Calculated properties

## Al on W's site in free-standing monolayer 2H-WSe2
r2SCAN+rVV10 results
remark: a lower bound, as the guest's own compounds aren't counted; not checked against measurements
E^f(q = 0) at the W-rich limit, Al chemical potential set by bulk fcc Al: 2.35 eV
E^f(q = 0) at the Se-rich limit, Al chemical potential set by bulk fcc Al: 0.73 eV

## Cl on S's site beside a vacancy of S in the same plane in free-standing monolayer 2H-WS2
HSE results
remark: not checked against measurements
E_f(q=0), references Cl₂ gas and α-S: 4.33 eV